{"formula": "FePt2Hg", "sg": "P4/mmm", "xc": "r²SCAN", "magnetic moment per atom [μB/atom]": 0.00}